First-principles data

crystal, case, functional, remark, surface formation energy [J m⁻²]
double perovskite Ca2AlTaO6(010) slab, 5.4 Å thick film, rev-vdW-DF2, doubtful: it includes the strain energy of another functional's geometry, 1.45